Computed values

* the reaction cyclo[C(CHCH2)CHCHCHCHCH]* + O* → cyclo[C(CHCH)CHCHCHCHCH]* + OH* on Mo(321): r2SCAN+rVV10//rev-vdW-DF2 (remark: the same calculation in rev-vdW-DF2 missed its lab check) reaction barrier referenced to the separately adsorbed reactants 1.48 eV
* elementary step cyclo[C(CHCH)CHCHCHCHCH]* + O* -> cyclo[C(CHC)CHCHCHCHCH]* + OH* on the Ru(10-11) surface: optB88-vdW//rev-vdW-DF2 (remark: the same calculation in rev-vdW-DF2 missed its lab check) reaction barrier referenced to the separately adsorbed reactants 1.37 eV